DFT results

Within r2SCAN, GaCuPdSc (space group #216) is found to have a reflectance (450 nm) of 32 %, a reflectance (550 nm) of 46 %, a reflectance (633 nm) of 65 % and a reflectance (650 nm) of 66 %.
Within r2SCAN, Ti3Cu3O (space group Fd-3m) is found to have a reflectance (450 nm) of 49 %, a reflectance (550 nm) of 50 %, a reflectance (633 nm) of 54 % and a reflectance (650 nm) of 55 %.
Tb2AuAl6Si4 (space group R-3m) was studied in r2SCAN, where its reflectance (450 nm) equals 48 %, its reflectance (550 nm) equals 48 %, its reflectance (633 nm) equals 51 % and its reflectance (650 nm) equals 51 %.
Ga6NiSr (space group #123) was studied in r2SCAN, where its reflectance (450 nm) equals 57 %, its reflectance (550 nm) equals 53 %, its reflectance (633 nm) equals 55 % and its reflectance (650 nm) equals 55 %.
Within r2SCAN+rVV10, Bi4Zn2Cu2Ca3 (space group #164) is found to have a reflectance (450 nm) of 53 %, a reflectance (550 nm) of 55 %, a reflectance (633 nm) of 53 % and a reflectance (650 nm) of 51 %.
IrNiTa2 (space group #123) was studied in r2SCAN, where its reflectance (450 nm) equals 57 %, its reflectance (550 nm) equals 62 %, its reflectance (633 nm) equals 60 % and its reflectance (650 nm) equals 59 %.
Within r2SCAN, Ir9NiTi2 (space group #123) is found to have a reflectance (450 nm) of 65 %, a reflectance (550 nm) of 65 %, a reflectance (633 nm) of 63 % and a reflectance (650 nm) of 63 %.
Within r2SCAN, GaRh2Mg (space group #225) is found to have a reflectance (450 nm) of 44 %, a reflectance (550 nm) of 49 %, a reflectance (633 nm) of 51 % and a reflectance (650 nm) of 52 %.
Within r2SCAN, Al3Ga4ZnBa2 (space group #115) is found to have a reflectance (450 nm) of 59 %, a reflectance (550 nm) of 58 %, a reflectance (633 nm) of 55 % and a reflectance (650 nm) of 55 %.
Within r2SCAN, InTm2 (space group #194) is found to have a reflectance (450 nm) of 44 %, a reflectance (550 nm) of 48 %, a reflectance (633 nm) of 56 % and a reflectance (650 nm) of 57 %.
Within r2SCAN, BiTi3 (space group #223) is found to have a reflectance (450 nm) of 48 %, a reflectance (550 nm) of 55 %, a reflectance (633 nm) of 58 % and a reflectance (650 nm) of 58 %.
Zn16MgCa2 (space group #160) was studied in r2SCAN, where its reflectance (450 nm) equals 73 %, its reflectance (550 nm) equals 70 %, its reflectance (633 nm) equals 68 % and its reflectance (650 nm) equals 68 %.